Computed values

r²SCAN run on Ca3NpN4 (I4/mmm) finished: shortest Np–N bond length = 1.97 Å, shortest Ca–N bond length = 2.43 Å
r²SCAN run on Na8Ga2O7 (P21/c) finished: electronic band gap at the r2SCAN level without SOC = 2.99 eV
r²SCAN run on monoclinic La8CoZn2 (C2/m, #12) finished: atomic volume = 30.2 Å^3/atom
r2SCAN+rVV10 run on monoclinic C4H14ClErO9 (C2/c, #15) finished: elastic stiffness constant C11 = 78.5 GPa, elastic stiffness constant C12 = 35.1 GPa, elastic stiffness constant C13 = 30.3 GPa, elastic stiffness constant C22 = 42.4 GPa, elastic stiffness constant C23 = 14.2 GPa, elastic stiffness constant C33 = 56.9 GPa
r2SCAN+rVV10 run on monoclinic CoSeCl (P21/m, #11) finished: shortest Co–Se bond length = 2.31 Å, shortest Co–Cl bond length = 2.35 Å
r²SCAN run on orthorhombic Ni2IrCu (Pmm2, #25) finished: atomic volume = 11.8 Å^3/atom
r²SCAN run on YSc3Ru2 (P4/mmm) finished: R(450 nm) = 45 %, R(550 nm) = 46 %, R(633 nm) = 48 %, R(650 nm) = 51 %
r²SCAN run on tetragonal WFe3Ni12 (P4/mmm, #123) finished: atomic volume = 11.1 Å^3/atom